With r2SCAN meta-GGA, we obtain for CsPH$_2$ (P2$_1$) a density of 3.07 g/cm³, an energy above competing phases of -50 meV/atom and a cohesive energy of 2.57 eV/atom.